Calculated properties

We ran PET-OMat-S (machine-learned potential) on Zr substituting for Ti in ScTiNi4Al2 [#123] (1 in 4) and found that its ΔE_sub is 0.09 eV. We ran AM05 on Na substituting for Ge in LT-TiPtGe (1 in 8) (remark: doubtful: it includes the strain energy of another functional's geometry) and found that its ΔE_sub is 4.09 eV. We ran DFT (LDA) on Zn substituting for Ag in SrAgCuSi2 [#119] (1 in 5) (remark: doubtful: it includes the strain energy of another functional's geometry) and found that its ΔE_sub is -0.15 eV. We ran MACE-MPA-0 (machine-learned potential) on In substituting for Cd (site 2 of 2) in CdZn2S3 [#8] (1 in 6) and found that its ΔE_sub is 0.24 eV. We ran MS-PBEl on Sr substituting for Ca in CaSi2 [I41/amd] (1 in 18) (remark: doubtful: it includes the strain energy of another functional's geometry) and found that its ΔE_sub is 0.03 eV. When P substituting for Sb (6-fold site) in YPd6Sb4 [#187] (1 in 12) is calculated with PET-MAD-S 1.6 (machine-learned potential), the ΔE_sub is -0.19 eV. We ran GAM on Ni substituting for Ga (site 2 of 2) in CdGa4O7 [#15] (1 in 8) (remark: doubtful: it includes the strain energy of another functional's geometry) and found that its ΔE_sub is 4.13 eV. We ran DFT-r2SCAN on Mg substituting for Sc in Cs2ScCl5 [#123] (1 in 4) and found that its ΔE_sub is 4.25 eV.